cubic tungsten(IV) oxide in Fm-3m was studied in r²SCAN+U, where its frequency-pressure slope of the highest phonon mode equals 3.0 cm-1/GPa, its Grueneisen coefficient of the highest-lying vibrational mode equals 1.46, its γ_min for phonon modes with ω ≥ 50 cm-1 equals 1.46 and its modulus of volume elasticity equals 306 GPa.
Within r²SCAN and r²SCAN+rVV10, monoclinic NiP2Se6 in C2 is found to have an ωLO,max of 514 1/cm.